First-principles data

Calculations on the band of the rock of CH3 bonded to Si (mixed with the antisymmetric Si-C stretch of CH3 bonded to Si; the 2nd highest in wavenumber of 3 such; 2 modes per cell) at the reacting site after the step Si-H* + SiMe3Cl → Si-SiMe3* + HCl on Si(100)-(2×1), with one H on each dimer atom (1.2 nm² cell) with rev-vdW-DF2 (remark: the product may have lower forms) yield an intensity-weighted average harmonic wavenumber of 730 cm⁻¹.

Calculations on the reaction Cl* + H* → HCl(g) (recombinative desorption) at neighbouring atoms of two dimers in one row (Si-Cl and Si-H) on otherwise H-covered Si0.75Ge0.25(001)-2×1 (2.41 nm² cell) with HSE06-D3(BJ)//r²SCAN+rVV10 with a CCSD(T) cluster correction (remark: r2SCAN+rVV10 missed its lab check on barriers; a lower path may exist; one random arrangement of the alloy; the saddle may be that of another motion) yield an activation energy barrier (Ea) of 3.26 eV, a reverse activation energy from the adsorbed products of 0.05 eV and a max(Ej − Ei) over all states i and later states j of the reaction path, including the desorbed state of 3.26 eV.